Simulation summary

Within DFT-r2SCAN, an O atom (neighbours Ga at 1.86 Å (which has 4 O), Ga at 2.02 Å (5 O), In at 2.24 Å (6 O), In at 2.37 Å (5 O); 3.37 Å from the defect) at an O vacancy (charge 0; the missing O was bonded to 2 Ga and 1 Zn; nearest metals Zn at 1.5 Å, Ga at 1.5 Å, Ga at 2.6 Å, In at 3.3 Å and In at 3.8 Å) in low-density amorphous InGaZnO<sub>4</sub> (5.24 g/cm³) (remark: such values missed their lab check; a learned potential made the glass; includes a lasting rearrangement of the glass) is found to have a ¹⁷O C_Q of -2.55 MHz and a η (EFG) of 0.65.
Within LAK on r2SCAN geometries, an O atom (bonded to 1 In and 3 Zn; 3.89 Å from the defect) at an O vacancy holding one H (charge +1; as H on metal; the missing O was bonded to 2 In and 1 Ga; nearest metals Ga at 1.8 Å, In at 2.2 Å, In at 2.4 Å, Ga at 3.4 Å and Zn at 3.5 Å) in amorphous InGaZnO_x (In/Ga/Zn molar ratio 3/1/2) (remark: such values missed their lab check; a learned potential made the glass; the sign means little, as η is near 1) is found to have a ¹⁷O C_Q of 2.62 MHz.
Within DFT-r2SCAN, an O atom (bonded to 4 In; 3.13 Å from the defect) at an O vacancy (charge 0; the missing O was bonded to 4 In; nearest metals In at 1.9 Å, In at 2.1 Å, In at 2.3 Å, In at 2.3 Å and In at 3.4 Å) in amorphous InGaZnO_x (In/Ga/Zn molar ratio 10/1/1) (remark: such values missed their lab check; a learned potential made the glass) is found to have a ¹⁷O C_Q of -1.86 MHz and a η (EFG) of 0.46.
Within DFT-r2SCAN, an O atom (bonded to 1 Ga and 2 Zn; 3.24 Å from the defect) at an O vacancy holding two H (charge 0; as two H on metals; the missing O was bonded to 1 Ga and 3 Zn; nearest metals Zn at 1.7 Å, Zn at 1.9 Å, Zn at 1.9 Å, Ga at 2.4 Å and In at 3.5 Å) in amorphous In-Ga-Zn oxide (In:Ga:Zn = 1:2:1) (remark: such values missed their lab check; a learned potential made the glass; includes a lasting rearrangement of the glass) is found to have a ¹⁷O C_Q of 3.04 MHz and a η (EFG) of 0.81.
An O atom (bonded to 1 In and 2 Zn; 3.39 Å from the defect) at an O vacancy (charge +2; the missing O was bonded to 1 In and 2 Zn; nearest metals In at 2.4 Å, Zn at 2.4 Å, Zn at 2.7 Å, In at 3.6 Å and In at 3.7 Å) in amorphous In-Zn oxide (In:Zn = 5:1) was studied in LAK on r2SCAN geometries (remark: such values missed their lab check; a learned potential made the glass), where its ¹⁷O C_Q equals 2.79 MHz.
An O atom (neighbours Ga at 1.85 Å (which has 4 O), Zn at 1.90 Å (4 O), Zn at 1.92 Å (4 O), In at 2.63 Å (4 O); 3.37 Å from the defect) at an O vacancy holding one H (charge -1; as H on metal; the missing O was bonded to 2 In and 1 Ga; nearest metals In at 1.4 Å, In at 1.8 Å, Ga at 2.3 Å, Zn at 3.4 Å and Zn at 3.4 Å) in amorphous InGaZnO_x (In/Ga/Zn molar ratio 1/3/2) was studied in LAK on r2SCAN geometries (remark: such values missed their lab check; a learned potential made the glass; metals trap two of the electrons, and in HSE06 such forms are almost never as stable as charge +1), where its ¹⁷O C_Q equals 3.55 MHz and its η (EFG) equals 0.68.
An O atom (bonded to 2 Ga and 1 Zn; 2.90 Å from the defect) at interstitial H (charge +1; as a hydroxyl; nearest metals Ga at 2.2 Å, Ga at 2.5 Å, Ga at 2.7 Å, In at 2.8 Å and Ga at 3.3 Å) in amorphous InGaZnO_x (In/Ga/Zn molar ratio 2/2/1) was studied in DFT-r2SCAN (remark: such values missed their lab check; a learned potential made the glass), where its ¹⁷O C_Q equals 5.56 MHz and its η (EFG) equals 0.72.
An O atom (bonded to 2 In and 2 Zn; 3.13 Å from the defect) at an O vacancy holding two H (charge 0; as two H on metals; the missing O was bonded to 2 In and 2 Zn; nearest metals Zn at 2.0 Å, In at 2.1 Å, In at 2.2 Å, Zn at 2.5 Å and Zn at 3.4 Å) in amorphous In-Ga-Zn oxide (In:Ga:Zn = 2:1:1) was studied in DFT-r2SCAN (remark: such values missed their lab check; a learned potential made the glass; the sign means little, as η is near 1), where its ¹⁷O C_Q equals 2.09 MHz and its η (EFG) equals 0.96.
An O atom (bonded to 1 In and 3 Zn at 1.97 to 2.11 Å) in amorphous In-Zn oxide (In:Zn = 1:5) (defect-free, quenched sample 2) was studied in HSE06 on r2SCAN geometries (remark: such values missed their lab check; a learned potential made the glass), where its ¹⁷O C_Q equals 2.12 MHz.
An O atom (bonded to 2 In and 1 Zn; 3.01 Å from the defect) at an O vacancy holding one H (charge -1; as H on metal; the missing O was bonded to 2 In and 1 Zn; nearest metals Zn at 1.8 Å, In at 2.1 Å, In at 2.3 Å, In at 3.3 Å and In at 3.4 Å) in amorphous InGaZnO_x (In/Ga/Zn molar ratio 2/1/3) was studied in LAK on r2SCAN geometries (remark: such values missed their lab check; a learned potential made the glass; metals trap two of the electrons, and in HSE06 such forms are almost never as stable as charge +1; includes a lasting rearrangement of the glass), where its ¹⁷O C_Q equals 4.40 MHz.
Within HSE06 on r2SCAN geometries, an O atom (bonded to 3 Ga; 2.71 Å from the defect) at an O vacancy holding two H (charge 0; as two H on metals; the missing O was bonded to 3 Ga; nearest metals Ga at 1.6 Å, Ga at 1.8 Å, Ga at 2.7 Å, Ga at 2.8 Å and Ga at 3.4 Å) in amorphous Ga2O3 (remark: such values missed their lab check; a learned potential made the glass) is found to have a ¹⁷O C_Q of 5.24 MHz.
An O atom (bonded to 1 In and 3 Zn; 3.62 Å from the defect) at an O vacancy (charge 0; the missing O was bonded to 1 Ga and 3 Zn; nearest metals Zn at 1.5 Å, Ga at 1.6 Å, Zn at 2.2 Å, Zn at 2.6 Å and Zn at 2.8 Å) in amorphous InGaZnO_x (In/Ga/Zn molar ratio 1/1/4) was studied in DFT-r2SCAN (remark: such values missed their lab check; a learned potential made the glass; includes a lasting rearrangement of the glass), where its ¹⁷O C_Q equals -1.92 MHz and its η (EFG) equals 0.73.